{"formula": "amorphous In-Ga-Zn oxide (In:Ga:Zn = 1:2:1)", "case": "O atom (bonded to 1 In and 2 Ga; 2.83 Å from the defect) at interstitial H (charge -1; as a hydroxyl; nearest metals Ga at 2.4 Å, In at 2.5 Å, Ga at 2.8 Å, Ga at 2.9 Å and In at 3.0 Å)", "xc": "r²SCAN", "remark": "such values missed their lab check; a learned potential made the glass; it may ionize in a larger cell; metals trap two of the electrons, and in HSE06 such forms are almost never as stable as charge +1; includes a lasting rearrangement of the glass", "¹⁷O C_Q [MHz]": 5.13, "asymmetry parameter of the nuclear quadrupole interaction": 0.15}
{"formula": "amorphous oxide with a metal composition of In:Ga:Zn = 3:1:1", "case": "O atom (bonded to 2 In and 2 Zn at 2.00 to 2.21 Å), undefected host, quenched structure no. 2", "xc": "HSE06 on r2SCAN geometries", "remark": "such values missed their lab check; a learned potential made the glass; the sign means little, as η is near 1", "¹⁷O C_Q [MHz]": -2.31}
{"formula": "Mo3Si", "sg": "Pm-3n", "case": "randomly placed Si vacancies, 12.0 per 100 lattice sites, or 48% of the Si sites", "xc": "PBEsol", "r.m.s. atomic displacement √⟨u²⟩ relative to the lattice sites [angstrom]": 0.07, "largest principal strain against the perfect crystal at equal volume (in any cell, uncertain by up to 2 points) [%]": 0.5}
{"formula": "gas-phase reaction Al(iPr-amd)Cl2 → Al(CH3)Cl2 + CH3CH(CH3)NCNCH(CH3)CH3", "case": "iPr-amd: N,N'-diisopropylacetamidinate", "xc": "ωB97M(2)//PBE0-D3(BJ)", "remark": "not checked against measurements", "Δ_rH(298 K) [kJ/mol]": 285.0}
{"formula": "amorphous InGaZnO4 (cooled at 270 K/ps)", "case": "O atom (bonded to 2 Ga and 1 Zn; 3.54 Å from the defect) at interstitial H (charge +1; as a hydroxyl; nearest metals Ga at 2.3 Å, Ga at 2.7 Å, Zn at 2.7 Å, In at 2.8 Å and Zn at 3.0 Å)", "xc": "HSE06 on r2SCAN geometries", "remark": "such values missed their lab check; a learned potential made the glass", "¹⁷O C_Q [MHz]": 5.17}
{"formula": "Au at the Σ5 (310)[001] symmetric tilt grain boundary in fcc Cu", "case": "one solute atom per 0.81 nm²", "xc": "r²SCAN", "remark": "only its sign was checked against measurements", "Rice-Wang change in cleavage work per impurity atom (negative when embrittling), impurity at its minimum-energy site on either cleaved surface [eV]": 0.03, "W_sep(segregated) − W_sep(clean), solute at the lowest-energy site on either fracture surface [J m⁻²]": 0.01}
{"formula": "O-deficient t-ZrO2 (P42/nmc) with 1.56% of O sites vacant and uncompensated", "case": "in-plane lattice fixed to that of the (001)-oriented polar phase under +2% biaxial strain, own lowest-energy orientation, Zr32O63 supercell", "xc": "r²SCAN", "remark": "the same calculation in r2SCAN+rVV10 missed its lab check; the tetragonal cell is distorted, and is tetragonal only on average", "mean strain-clamped static permittivity, electronic plus ionic": 18.8, "static permittivity normal to the film at fixed strain, with its fourfold axis in the film's plane": 20.8, "lowest eigenvalue of the clamped static dielectric tensor": 14.7, "intermediate principal value of the clamped static dielectric tensor": 20.4, "largest eigenvalue of the static dielectric tensor at fixed strain": 21.4}
{"formula": "amorphous In-Ga-Zn oxide (In:Ga:Zn = 10:1:1)", "case": "In atom (bonded to 6 O; to 7 O without the defect; 2.31 Å from the defect) at an O vacancy (charge +2; the missing O was bonded to 3 In and 1 Zn; nearest metals Zn at 2.1 Å, In at 2.2 Å, In at 2.3 Å, In at 2.3 Å and Ga at 3.4 Å)", "xc": "HSE06 on r2SCAN geometries", "remark": "such values missed their lab check, which had only other elements; a learned potential made the glass", "C_Q(¹¹⁵In) [MHz]": 118}
{"formula": "free-standing (001) slab of monoclinic (P21/c) Hf0.5Zr0.5O2 with 6 cation layers", "case": "ordering: alternating Hf/Zr planes, surface substitution: O → NH, 2 per face per cell, cell area: 27 Å²", "xc": "r2SCAN+rVV10", "remark": "not checked against measurements; sensitive to the arrangement of H", "average bond length in cation layer 1 from the surface with the higher vacuum level [angstrom]": 2.064, "average bond length in cation layer 2 from the surface with the higher vacuum level [angstrom]": 2.132, "average bond length in cation layer 3 from the surface with the higher vacuum level [angstrom]": 2.129, "average bond length in cation layer 4 from the surface with the higher vacuum level [angstrom]": 2.131, "average bond length in cation layer 5 from the surface with the higher vacuum level [angstrom]": 2.137, "average bond length in cation layer 6 from the surface with the higher vacuum level [angstrom]": 2.082}
{"formula": "clean rutile SnO2(110) surface", "case": "reaction Sn(CH3COO)2* + CH3COOH(g) → Sn(CH3COO)3* + H* (on O) at a top Sn atom (originally bonded to 5 O), 1.29 nm² slab cell", "xc": "RPBE//r2SCAN+rVV10", "remark": "not checked against measurements; a state may be metastable; sensitive to the slab's thickness", "ΔE_uptake of the ligand [eV]": 0.07}
{"formula": "tetragonal HfO2:Ce (P42/nmc, Ce at 12.5% of cations)", "case": "epitaxial constraint: polar phase (001), biaxial strain 0%, orientation of lowest energy for this phase, 1 SQS, Hf28Ce4O64", "xc": "r2SCAN+rVV10", "remark": "the tetragonal cell is distorted, and is tetragonal only on average", "average volume per cation [Å3]": 34.19, "σ_∥ (mean in-plane stress, tensile positive) [GPa]": 0.0}
{"formula": "the reaction Ru(MeCp)* → Ru* + (MeCp)* on Ru(0001)", "xc": "harmonic transition-state theory on optB88-vdW//rev-vdW-DF2", "remark": "the same calculation in rev-vdW-DF2 missed its lab check on barriers; DFT didn't follow the whole path", "log10(k_f/s⁻¹) at 200 °C": 3.5, "log10(k_f/s⁻¹) at 300 °C": 4.9, "log10(k_f/s⁻¹) at 400 °C": 5.9, "log10 of the reverse rate constant in s⁻¹ at 300 °C, per site at unit coverages": 6.4}
{"formula": "Ru atom dissolved interstitially in amorphous AlN", "case": "in charge state +3, E_F = (E_VBM + E_CBM)/2, averaged over the most favourable site per cell", "xc": "HSE06 on r2SCAN geometries", "remark": "not checked against measurements; a learned potential made the glass; charge or spin leaves the guest in some cells", "incorporation energy relative to an isolated Ru atom [eV]": -0.87}
{"formula": "bond breaking in a free PCl molecule to give neutral P and Cl atoms", "xc": "CCSD(T)//ωB97X-D3(BJ)", "remark": "not checked against measurements", "bond strength (BDE, 0 K) [eV]": 3.19}
{"formula": "MgO", "sg": "Fm-3m", "case": "interstitial As, charge +3, no free-carrier scattering", "xc": "PBEsol (partly with r2SCAN force constants) + T-matrix and Boltzmann transport", "remark": "the same calculation in r2SCAN missed its lab check on dopants that give free carriers; the defect's scattering is probably a little low", "defect concentration at which κ_latt(300 K) is 10% below its defect-free value [per cm³]": 9.4e+18, "defect concentration at which κ_latt(300 K) is 50% below its defect-free value [per cm³]": 1.2e+20}
{"formula": "adsorbed AlCl3 on a bare monoclinic HfO2 (-111) surface", "case": "molecular adsorption, coverage 0.76 nm⁻²", "xc": "RPBE-D3//r2SCAN+rVV10", "remark": "not checked against measurements; counts from the monomer, though the vapour can be largely dimers", "adsorption energy (negative if bound) [eV]": -2.93}